Calculated properties

At the RPA@r2SCAN level, Be2SiCN4 (space group I-4) shows an energy of mixing ΔE$_{mix}$ (reference states: BeCN$_2$ and BeSiN$_2$, both in space group I$\bar{4}$2d) of 80.98 meV per atom.